Simulation summary

Within harmonic transition-state theory on r2SCAN+rVV10//rev-vdW-DF2, AlH(CH3)2Cl* → Al(CH3)2Cl* + H*, Al/Cu-terminated η2-CuAl(001), axes b < c < a (remark: the same calculation in rev-vdW-DF2 missed its lab check on barriers) is found to have a log10 of the forward rate constant in s⁻¹ (200 °C) of 5.8, a log10 of the forward rate constant in s⁻¹ (300 °C) of 6.9, a log10 of the forward rate constant in s⁻¹ (400 °C) of 7.7 and a log10 of the backward rate constant in s⁻¹ (300 °C, per site at unit coverages) of 7.2.